Simulation summary

Compound  Symmetry  Case  Method  Result  experiment
BaTaNbO6  Cm  uniaxially strained by -0.75% along [001]  PBEsol  minimum optical phonon frequency ω_min at the Γ point (imaginary modes negative) 79.54 cm⁻¹; mean electronic dielectric constant ε∞ 4.101; n∞ (orientational average) 2.025  -
L21 MnPd2In  -  external pressure of 5 GPa  LDA  minimum optical phonon frequency ω_min at the Γ point (imaginary modes negative) 135.6 cm⁻¹  -
Ti4NbCo5  P4/mmm  -  SevenNet-0 (machine-learned potential)  minimum optical phonon frequency ω_min at the Γ point (imaginary modes negative) 38.76 cm⁻¹  -
IrN2  P21/c  uniaxially strained by -1.2% along [010]  PBEsol  minimum optical phonon frequency ω_min at the Γ point (imaginary modes negative) 177.9 cm⁻¹  -
ordered CdBr1.5Cl1.5  C2  external pressure of 1 GPa  r2SCAN  minimum optical phonon frequency ω_min at the Γ point (imaginary modes negative) 35.81 cm⁻¹; mean electronic dielectric constant ε∞ 3.635; n∞ (orientational average) 1.907  -
Pb3O4  Pbam  +1.5% biaxial strain in the (100) plane, other dimensions held  r2SCAN  minimum optical phonon frequency ω_min at the Γ point (imaginary modes negative) 30.53 cm⁻¹; mean electronic dielectric constant ε∞ 5.818; n∞ (orientational average) 2.412  unstrained Pb3O4 (phase not stated): refractive index = 2.42 (powder, at 589 nm, pigment)
Pb4CdSTe4  R-3m  +3% strain along [1-100], no Poisson relaxation  r2SCAN  minimum optical phonon frequency ω_min at the Γ point (imaginary modes negative) -32.08 cm⁻¹  -
Ta5V  Cmmm  ε_biax = +1.5% in the (010) plane  HSE06  minimum optical phonon frequency ω_min at the Γ point (imaginary modes negative) 70.97 cm⁻¹  -